First-principles data

Zr$_4$Se$_3$Te$_5$ in Cm, No. 8 by PET-OMAD-S (machine-learned potential) (remark: doubtful: it includes the strain energy of another functional's geometry) => E$_{form}$ -0.94 eV/atom
carbon dioxide phase I by MACE-MPA-0 (machine-learned potential) (remark: doubtful: it includes the strain energy of another functional's geometry) => E$_{form}$ -1.50 eV/atom
Ti-Pt compound TiPt$_8$ in I4/mmm, No. 139 by PET-OMat-S (machine-learned potential) => E$_{form}$ -0.46 eV/atom
Zr$_3$SnSe$_2$Te$_6$ in P2/m, No. 10 by PET-OMAD-S (machine-learned potential) (remark: doubtful: it includes the strain energy of another functional's geometry) => E$_{form}$ -0.77 eV/atom
Cu-Au-Bi-Sn compound CuAuBiSn$_2$ in P3m1, No. 156 by AM05 => E$_{form}$ 0.10 eV/atom
Nb2TaSiGe5 in C2 by PET-MAD-S 1.6 (machine-learned potential) => E$_{form}$ -0.31 eV/atom
Mg4In3Sn in P4/mmm by HSE06 hybrid DFT (remark: doubtful: it includes the strain energy of another functional's geometry) => E$_{form}$ -0.11 eV/atom
TaSn2S6 in C2/m by MS-PBEl (remark: doubtful: it includes the strain energy of another functional's geometry) => E$_{form}$ -0.49 eV/atom
Zr2As2Te in Immm by DFT (PBEsol) => E$_{form}$ -0.81 eV/atom
tungsten telluride W$_2$Te in C2/m, No. 12 by DFT (PBEsol) => E$_{form}$ 0.27 eV/atom
zirconium molybdenum germanide Zr$_2$MoGe$_2$ in P4/mbm, No. 127 by PET-OMAD-S (machine-learned potential) => E$_{form}$ -0.76 eV/atom
MgCd$_3$S$_3$Se in Fmm2, No. 42 by HSE06 hybrid DFT => E$_{form}$ -0.81 eV/atom
Pt-Ni compound Pt$_5$Ni$_7$ in P2, No. 3 by DFT (PBEsol) => E$_{form}$ -0.06 eV/atom
CoNiV2Sb4 in P-31m by r2SCAN meta-GGA => E$_{form}$ -0.03 eV/atom
rubidium cadmium lead telluride Rb$_2$CdPbTe$_4$ in P4/nbm, No. 125 by MS-B86bl (remark: doubtful: it includes the strain energy of another functional's geometry) => E$_{form}$ -0.59 eV/atom
titanium chromium nitride Ti$_2$CrN$_3$ in I4/mmm, No. 139 by DFT (PBEsol) => E$_{form}$ -1.50 eV/atom
K5H4F in R-3m by DFT-LDA => E$_{form}$ -0.84 eV/atom
molybdenum vanadium gallium carbide MoVGaC in P$\bar{3}$m1, No. 164 by r2SCAN meta-GGA => E$_{form}$ -0.38 eV/atom
LiZrPt2 in P4/mmm by HSE06 hybrid DFT (remark: doubtful: it includes the strain energy of another functional's geometry) => E$_{form}$ -1.03 eV/atom
PdNi2InSb in P3m1 by PET-OMat-S (machine-learned potential) => E$_{form}$ -0.24 eV/atom
Fe-Zn-Cd compound FeZn$_5$Cd in Ama2, No. 40 by SevenNet-l3i5 (machine-learned potential) => E$_{form}$ 0.02 eV/atom
platinum silicide Pt$_4$Si$_5$ in I4/mmm, No. 139 by MACE-MPA-0 (machine-learned potential) (remark: doubtful: it relaxed to a cell whose proportions differ from the given one's by over 8%) => E$_{form}$ -0.08 eV/atom
Hf$_3$NbC$_2$N$_2$ in R3m, No. 160 by AM05 (remark: doubtful: it includes the strain energy of another functional's geometry) => E$_{form}$ -1.43 eV/atom
uranium molybdenum carbide UMo$_4$C$_4$ in I4/m, No. 87 by optB88-vdW (remark: doubtful: it includes the strain energy of another functional's geometry) => E$_{form}$ -0.26 eV/atom